Simulation summary

We ran optB88-vdW on rev-vdW-DF2 geometries on an ordered monolayer of the thiol C11H22S (R-SH → RS* + ½ H2, R = undec-10-enyl) on clean Ta(110) (4.35 molecules per nm², 1 per cell) (remark: this kind of calculation missed its lab check; such changes were mostly too negative; noisy by about 0.05 eV) and found that its change in work function on coating is -2.04 eV. We ran BEEF-vdW on rev-vdW-DF2 geometries on an ordered monolayer of the carboxylic acid C19H38O2 (R-COOH → RCOO* + ½ H2, R = octadecyl) on clean β-Mo2N (001) surface (3.69 molecules per nm², 2 per cell) (remark: this kind of calculation missed its lab check; r2SCAN+rVV10's magnetism here may be an artefact; such changes were mostly too negative) and found that its change in work function on coating is -0.73 eV. We ran rev-vdW-DF2 on an ordered monolayer of the thiol C18H38S (R-SH → RS* + ½ H2, R = octadecyl) on clean Co(0001) (5.44 molecules per nm², 2 per cell) (remark: this kind of calculation missed its lab check; such changes were mostly too negative) and found that its change in work function on coating is -1.78 eV. When an ordered monolayer of the thiol C4H10S (R-SH → RS* + ½ H2, R = butyl) on pristine ZrN(100) (4.77 molecules per nm², 1 per cell) is calculated with rev-vdW-DF2 (remark: this kind of calculation missed its lab check; such changes were mostly too negative), the change in work function on coating is 0.87 eV. When an ordered monolayer of the phosphonic acid C4H11O3P (R-PO(OH)2 → RPO3H* + ½ H2, R = butyl) on pristine RuAl(110) (3.19 molecules per nm², 2 per cell) is calculated with rev-vdW-DF2 (remark: this kind of calculation missed its lab check; r2SCAN+rVV10's magnetism here may be an artefact; such changes were mostly too negative), the change in work function on coating is -1.37 eV. We ran BEEF-vdW on rev-vdW-DF2 geometries on an ordered monolayer of the thiol C6HF5S (R-SH → RS* + H*, R = pentafluorophenyl, H* on a surface anion) on clean anatase TiO2(101) surface (2.07 molecules per nm², 2 per cell) (remark: this kind of calculation missed its lab check; such changes were mostly too negative) and found that its change in work function on coating (the step in the vacuum level, with no band bending) is 0.45 eV. We ran rev-vdW-DF2 on an ordered monolayer of the sulfonic acid C18H38O3S (R-SO3H → RSO3* + H*, R = octadecyl, H* on a surface anion) on bare tetragonal SrTiO3(001), TiO2-ended (4.95 molecules per nm², 3 per cell) (remark: this kind of calculation missed its lab check; such changes were mostly too negative) and found that its change in work function on coating (the step in the vacuum level, with no band bending) is -0.42 eV. When an ordered monolayer of the sulfonic acid C4H10O3S (R-SO3H → RSO3* + ½ H2, R = butyl) on pristine NiAl(110) (3.46 molecules per nm², 2 per cell) is calculated with BEEF-vdW on rev-vdW-DF2 geometries (remark: this kind of calculation missed its lab check; such changes were mostly too negative), the change in work function on coating is -0.64 eV. When an ordered monolayer of the amine C10H6F17N (R-NH2 → RNH2*, R = 1H,1H,2H,2H-perfluorodecyl) on bare WC(0001), ending in W (2.73 molecules per nm², 1 per cell) is calculated with r²SCAN+rVV10 on rev-vdW-DF2 geometries (remark: this kind of calculation missed its lab check; such changes were mostly too negative), the change in work function on coating is -1.33 eV. When an ordered monolayer of the amine C18H39N (R-NH2 → RNH2*, R = octadecyl) on bare CoSi2(111), ending in a Si-Co-Si trilayer (4.1 molecules per nm², 2 per cell) is calculated with r²SCAN+rVV10 on rev-vdW-DF2 geometries (remark: this kind of calculation missed its lab check; such changes were mostly too negative; not every molecule is bonded to the surface), the change in work function on coating is -2.52 eV. We ran rev-vdW-DF2 on an ordered monolayer of the phosphonic acid C2H7O3P (R-PO(OH)2 → RPO3H* + H*, R = ethyl, H* on a surface anion) on pristine GaN(10-10) (3.04 molecules per nm², 1 per cell) (remark: this kind of calculation missed its lab check; such changes were mostly too negative; protons moved, so the layer isn't quite the equation's product) and found that its change in work function on coating (the step in the vacuum level, with no band bending) is 0.32 eV. When an ordered monolayer of the phosphonic acid C10H6F17O3P (R-PO(OH)2 → RPO3* + H2, R = 1H,1H,2H,2H-perfluorodecyl) on clean Au(111) (2.29 molecules per nm², 1 per cell) is calculated with BEEF-vdW on rev-vdW-DF2 geometries (remark: this kind of calculation missed its lab check; such changes were mostly too negative; without the herringbone reconstruction), the change in work function on coating is 1.87 eV.